DFT results

A thin film exposing the (110) face of SrLaAgIn (about 8 Å thick, with Zn for the outermost In) was studied in r²SCAN, where its work function Φ equals 2.8 eV.
Sn substituting for In in InAl2As3 (space group Pmn21) (1 in 4) was studied in HSE06 (remark: doubtful), where its energy of substitution equals 1.4 eV.
Within PBEsol, the (100) face of orthorhombic Lu2TlF7 (space group Cmmm, No. 65) (3.4 Å film) is found to have an EA of 3.1 eV.
Within PBEsol, an In atom occupying a Si lattice site (InSi) (site 4 of 7) in trigonal MoSi7C8 (space group P3m1, No. 156) (14.3% In) is found to have a D(E) averaged from about 0.4 eV below to about 0.4 eV above E_F of 0.171 states/eV per atom.
Within OFR2, cubic Y3ZrO (space group Pm-3m, No. 221) is found to have a D(E) averaged from about 0.4 eV below to about 0.4 eV above E_F of 1.206 states/eV per atom.
A neutral missing In atom (VIn) in tetragonal Ni5InP (space group P4/mmm, No. 123) (28-atom cell) was studied in PBEsol+DMFT, where its long-time d-shell moment in the paramagnet (maximum over sites) equals 0.194 μB and its largest unscreened (instantaneous) d-shell local moment equals 1.002 μB.
A Fe substitutional (FeW) (12-fold site) in cubic wolfram (W) (space group Pm-3n, No. 223) (1 in 32) was studied in r2SCAN+rVV10, where its energy of substitution equals 0.5 eV.
The (100) face of tetragonal BaAgGa3 (space group I4mm, No. 107) (4.5 Å film) was studied in LDA (remark: doubtful: it includes the strain energy of another functional's geometry), where its surface formation energy equals 1.0 J m⁻².